First-principles data

1. V7Mn8Si [Pm-3m]: DFT (r2SCAN) magnetic moment enhancement for a volume increase of 1% 1.72 %
2. Fe9Co4 [I4/m]: DFT (r2SCAN) magnetic moment enhancement for a volume increase of 1% 0.44 %